{"formula": "Gd2CuO4", "sg": "I4/mmm", "xc": "DFT-r2SCAN", "DOS within ~0.2 eV of E_F [states/eV per atom]": 0.098, "spin polarization near E_F [%]": -4.96, "maximum site-projected spin moment [μB]": 6.839}
{"formula": "TaNb2Ge6", "sg": "C222", "case": "Zr substituting for Ta, 1 in 4", "xc": "DFT-r2SCAN", "substitution energy E_sub [eV]": -1.0}